First-principles data

PBEsol on r²SCAN+rVV10 geometries predicts that an isolated slab with 2 metal-atom layers built from bulk ferroelectric Pca21 Hf$_{0.5}$Zr$_{0.5}$O$_2$ in the (001) orientation (polar axis c, Hf and Zr in alternate planes, with 1 × (OH⁻ added on the positive face and H⁺ added on the negative face) per 26 Å² cell) (remark: not checked against measurements; it may have no barrier to the lower form; sensitive to the arrangement of H; only metastable) has a difference in vacuum energy level, positively poled face minus negatively poled face of 0.41 eV.
r²SCAN on r²SCAN+rVV10 geometries gives an isolated slab with 8 metal-atom layers built from bulk ferroelectric Pca21 ZrO$_2$ in the (101) orientation (polar axis c, with 2 H2O taken up on each face and 1 × (H⁺ taken off on the positive face and H⁺ added on the negative face) per 37 Å² cell) (remark: not checked against measurements; sensitive to the arrangement of H) a difference in vacuum energy level, positively poled face minus negatively poled face of 1.01 eV.
r²SCAN on r²SCAN+rVV10 geometries gives an isolated slab with 4 metal-atom layers built from bulk ferroelectric Pca21 HfO$_2$ in the (011) orientation (polar axis c, with 3 H2O taken up on each face and 1 × (H⁺ taken off on the positive face and H⁺ added on the negative face) per 37 Å² cell) (remark: not checked against measurements; some molecules are loosely bound and turn easily; sensitive to the arrangement of H) a difference in vacuum energy level, positively poled face minus negatively poled face of -0.14 eV.